Calculated properties

RPBE gives the CuRhCa (101) surface (Pnma, No. 62) a DFT-RPBE adsorption energy Ead of molecularly adsorbed CO₂ of -1.95 eV. RPBE predicts that the Ga₃CoLu₂ (011̄1) surface (P3̄m1, No. 164) has a DFT-RPBE adsorption energy Ead of molecularly adsorbed CO₂ of -1.64 eV.